When an O atom (bonded to 1 In, 2 Ga and 1 Zn at 1.90 to 2.17 Å) (the lower in coupling of 2 such) in low-density amorphous InGaZnO4 (5.53 g/cm³) (quenched structure 5, no defects) is calculated with r²SCAN with semicore states (remark: such values missed their lab check; a learned potential made the glass), the ¹⁷O quadrupolar coupling constant C_Q is -2.29 MHz.